Calculated properties

crystal; case; functional; remark; binding-energy shift of the P 2p photoemission peak from its position in the defect-free material [eV]; initial-state term of ΔEB(P 2p) (defective minus perfect crystal) [eV]; ΔEB(P 2p) due to final-state effects (vs. the pristine host) [eV]
ZB InP; O substitutional on P complexed with a Si substitutional on In, charge 0, atom: P with 1 Si at 2.28 Å and 3 In at 2.58 to 2.62 Å, 2.3 Å from the defect; r2SCAN ΔSCF; "such values missed their lab check, which had only other elements; one k-point can split like atoms by about 0.3 eV"; 0.33; 0.25; 0.08